DFT results

formula; system; functional; remark; result
amorphous SiO₂ with 4.1 OH/nm²; "reaction [C2H3O2]* + MoO2Cl2 → Cl* + [C2H3O2]MoO2Cl at a full inhibitor layer of acetic acid (bound by AcOH + OH* → C2H3O2* + H2O; 3.4 per nm²), less one molecule per cell,, supercell area 1.45 nm², p_gas = 10 Pa"; transition-state theory on optB88-vdW//r²SCAN+rVV10; "not checked against measurements; one patch of a glass that a learned potential made; the slab has a lower form; with estimated vibrations"; log k (base 10, k in s⁻¹) for the surface reaction from the adsorbed state at 400 °C 2.1
amorphous Si3N4 with 4.3 NH2 and 4.3 NH per nm²; reaction N-H* + SiH2(NEt2)2 → N-SiH(NEt2)2* + H2 (SiH2(NEt2)2 = bis(diethylamino)silane), 2.33 nm² cell, gas at 10 Pa; transition-state theory on HSE06-D3(BJ)//r²SCAN+rVV10; "r2SCAN+rVV10 missed its lab check on sticking probabilities; its edge-sharing tetrahedra may be unusually reactive; one patch of a glass that a learned potential made; the slab has a lower form; with estimated vibrations"; log k (base 10, k in s⁻¹) for the surface reaction from the adsorbed state at 250 °C -0.3